First-principles data

We ran LDA on KIn$_{4}$ [No. 139] (remark: doubtful: it includes the strain energy of another functional's geometry) and found that its E$_{f}$ is -0.1 eV per atom.